{"compound": "Rb4Np3SbTe8", "space_group": "R-3m", "method": "r2SCAN+rVV10", "nearest neighbours (Sb–Te) [Å]": 3.12, "nearest neighbours (Np–Te) [Å]": 3.17, "nearest neighbours (Rb–Te) [Å]": 3.62}
{"compound": "Mg2Ir", "space_group": "I4/mcm", "method": "r²SCAN", "nearest neighbours (Mg–Ir) [Å]": 2.68}